{"formula": "cubic GaAs", "case": "substitutional P on the Ga site", "xc": "DD-RSH-CAM", "ZPL position for electron capture by a center of charge +2 [eV]": 0.83, "Franck–Condon shift for electron capture at charge +2 [eV]": 0.23, "average phonon energy for electron capture in charge state +2 [meV]": 24, "Huang–Rhys factor (lower bound) for electron capture in the +2 charge state": 9.9, "classical nonradiative multiphonon (NMP) barrier for electron capture in charge state +2 [eV]": 0.38, "vertical emission energy for radiative electron capture by the +2 state [eV]": 0.60}
{"formula": "beta-Al2TiO5", "sg": "Cmcm", "case": "(010) surface, ending in 2 O over 2 Al, from the bulk band edges", "xc": "r²SCAN", "conduction band minimum below the vacuum level [eV]": 4.8}
{"formula": "monoclinic YSeO3F(100)", "sg": "P21/m, #11", "case": "terminated by F over Se, from the bulk band edges", "xc": "HSE", "conduction band minimum below the vacuum level [eV]": 3.0}
{"formula": "CsSbF6", "sg": "R-3", "case": "Si on Sb's site", "xc": "r2SCAN with HSE06 band edges", "acceptor level (0/−) above Ev [eV]": 4.65, "acceptor level (0/−) below Ec [eV]": 3.20}
{"formula": "monoclinic WScN3", "sg": "P21/m, #11", "case": "hole self-trapping", "xc": "r²SCAN", "remark": "no self-trapped carrier was found", "self-trapping energy [eV]": 0.00}
{"formula": "hexagonal In2AuAgO4", "sg": "P-6m2, #187", "case": "H at an interstitial site, assuming phase equilibrium with the bulk decomposition products", "xc": "r2SCAN with HSE06 band edges", "formation energy at the VBM for charge state +1 [eV]": 1.25, "formation energy at the VBM for charge state 0 [eV]": 1.91}
{"formula": "SrY2Si3O10", "sg": "P-1", "case": "Al on Si's site, site 2i at 0.17 0.86 0.33", "xc": "r2SCAN with HSE06 band edges", "remark": "further charges may be stable", "PL band width W(300 K) for electron capture by the 0 state [eV]": 0.81}
{"formula": "quartz-type BAsO4", "sg": "P3121", "case": "interstitial As", "xc": "HSE", "remark": "further charges may be stable", "transition level (3+/+) above Ev [eV]": 2.66, "transition level (3+/+) below Ec [eV]": 3.90, "transition level (+/−) above Ev [eV]": 3.43, "transition level (+/−) below Ec [eV]": 3.14}
{"formula": "YRuGa3", "sg": "Pm-3m", "case": "(100) surface, ending in Y2RuGa over 4 Ga", "xc": "r²SCAN", "electron work function [eV]": 3.3}
{"formula": "Ba2Cu2FeF12", "sg": "P-1", "xc": "r²SCAN", "enthalpy of formation [eV per atom]": -2.9}
{"formula": "monoclinic Ga2Na8O7", "sg": "P21/c, #14", "case": "O vacancy defect, 4e (0.04, 0.65, 0.61)", "xc": "r2SCAN with HSE06 band edges", "remark": "further charges may be stable", "double donor level (2+/+) above Ev [eV]": 1.96, "double donor level (2+/+) below Ec [eV]": 2.02, "donor level (+/0) above Ev [eV]": 2.57, "donor level (+/0) below Ec [eV]": 1.41}
{"formula": "tetragonal EuLi2GeS4(100)", "sg": "I-42m, #121", "case": "terminated by 2 S over Li2EuGe, from the bulk band edges", "xc": "r²SCAN", "ionization energy [eV]": 4.7}